Calculated properties

substrate-free film of 6 cation layers cut parallel to (001) from crystalline GeO$_2$ of the α-PbO$_2$ structure type (Pbcn), 2×1 slab supercell, top and bottom each binding 2 HF per 46 Å² cell, (hkl) in the 4.3 × 5.3 × 4.8 Å setting by r²SCAN+rVV10 (remark: not checked against measurements) => average M–OH bond length for surface OH coordinated to 2 cations 1.93 Å, mean net Bader charge of OH bridging 2 cations at the surface -0.58 e